{"formula": "clean Si(111)-2×2 with adatoms", "case": "band of the wag of SiH2 bonded to Cl and Si (one mode per cell) at the reacting site after the step SiH2Cl2(g) → SiH2Cl* + Cl* (at an adatom and the nearest rest atom (bare Si and bare Si)), 1.5 nm² cell", "xc": "rev-vdW-DF2", "remark": "not checked against measurements; the product may have lower forms", "infrared intensity (per cell, field normal to the surface) [km/mol]": 47}
{"formula": "alpha-cristobalite SiO2 (101) surface carrying 4.9 × 10¹⁴ single silanols/cm²", "case": "band of the antisymmetric C-H stretch of CH3 bonded to O (6 modes per cell) at the reacting site after the step O-H* + Hf(OMe)4 → O-Hf(OMe)3* + MeOH, computational cell 1.6 nm² in area", "xc": "rev-vdW-DF2", "remark": "not checked against measurements; the product may have lower forms", "infrared intensity (per cell, field normal to the surface) [km/mol]": 38}
{"formula": "hydroxylated α-Al2O3(0001) slab bearing 15.3 bridging OH per square nanometer of surface", "case": "band of the bend of OH bonded to two Al and Mo (mixed with the bend of OH bonded to two Al; the 4th highest in wavenumber of 4 such; one mode per cell) at the reacting site after the step O-H* + MoOCl4 → O-MoOCl3* + HCl, computational cell 1.4 nm² in area", "xc": "rev-vdW-DF2", "remark": "not checked against measurements; the product may have lower forms; less sure, as it couples to atoms that were held", "infrared intensity (per cell, field normal to the surface) [km/mol]": 25}
{"formula": "β-Si3N4(0001) with 6.0 NH2 and 6.0 NH per nm²", "case": "band of the twist of NH2 bonded to Hf and Si (mixed with the wag of NH2 bonded to Hf and Si; the higher in wavenumber of 2 such; one mode per cell) at the reacting site after the step N-HfCl3* + NH3 → N-HfCl2(NH2)* + HCl (earlier: HfCl4 binds at N-H and loses Cl as HCl), 1.5 nm² cell", "xc": "PBEsol", "remark": "not checked against measurements; the product may have lower forms", "infrared intensity (per cell, field normal to the surface) [km/mol]": 22}
{"formula": "hydroxyl-terminated monoclinic HfO2(-111) with 2.3 terminal and 2.3 bridged OH per nm²", "case": "band of the O-H stretch of OH bonded to Hf (one mode per cell) at the reacting site before the step O-H* + HfCl4 → O-HfCl3* + HCl, computational cell 1.3 nm² in area", "xc": "PBEsol", "remark": "not checked against measurements", "infrared intensity (per cell, field normal to the surface) [km/mol]": 10}
{"formula": "Ge(110) with adsorbed H covering the rest of the surface", "case": "band of the twist of SiH2 bonded to C and Ge (mixed with the rock of CH3 bonded to Si; one mode per cell) at the reacting site after the step SiH3CH3(g) → SiH2CH3* + H* (at two bonded surface atoms (bare Ge and bare Ge)), computational cell 1.4 nm² in area", "xc": "r2SCAN+rVV10", "remark": "not checked against measurements; this method's intensities are noisy on Si and Ge, and weak ones by twofold or more; the product may have lower forms", "infrared intensity (per cell, field normal to the surface) [km/mol]": 0.8}